Computed values

According to r²SCAN, sodalite-type Be3BrLi4O12P3 has a highest LO frequency of the IR-active modes of 1153 cm-1. At the r²SCAN level, Zn2NCl in Pna21 shows a d_NN(Zn–N) of 1.85 angstrom and a d_NN(Zn–Cl) of 2.42 angstrom. According to r²SCAN, N12P6SeZn4 in I-43m, No. 217 has a maximum e_33 over all directions of 0.14 C/m², an effective d_33 along the optimum direction of 0.7 pC/N, a largest shear component of the piezoelectric strain tensor of 1.2 pC/N, a magnitude of the hydrostatic piezoelectric coefficient d_h of 0.0 pC/N, an effective g_33 along the optimum direction of 9.7 mV m/N and a maximum thickness-mode electromechanical coupling coefficient k_t² of 0.1 %. According to r2SCAN+rVV10 and HSE06, MnNa6Se4 in P63mc, No. 186 has a stiffness coefficient c11 of 49.0 GPa, a stiffness coefficient c12 of 27.2 GPa, a stiffness coefficient c13 of 18.3 GPa, a stiffness coefficient c33 of 41.1 GPa and a stiffness coefficient c44 of 11.8 GPa.